Simulation summary

Task: estimate the PBEsol on HSE06 geometries result for the boron-sulfur pair (B_Si–S_C) in 4H-silicon carbide (4H polytype, charge 0, spin 1/2, on the hexagonal site of C and the hexagonal site of Si, about Cs symmetry, nucleus: Si with 4 C at 1.88 to 1.90 Å, 2.83 Å from the atom with the most spin) (remark: the cell is far too small for this state; sensitive to the k-mesh; the isotropic part lacks core polarization).
Answer: isotropic hyperfine constant a(²⁹Si) 0.84 MHz and ²⁹Si anisotropic HFCC A_aniso (A∥ = A_iso + 2A_aniso) -1.73 MHz